First-principles data

* AlNiIrY2 in Imm2, orthorhombic, (100) facet, film thickness 6.2 Å: vdW-DF2 (remark: doubtful: it includes the strain energy of another functional's geometry) surface energy γ 1.16 J/m^2
* RaPo in Fm-3m, cubic, (001) facet, film thickness 14.6 Å: HSE12 (remark: doubtful: it includes the strain energy of another functional's geometry) surface energy γ 0.23 J/m^2